First-principles data

[DFT (r2SCAN)] MnNi6Pt5 (space group Cmmm): N(EF) including spin-orbit coupling = 1.07 per eV per atom, cohesive energy Ec including the spin-orbit interaction = 4.88 eV per atom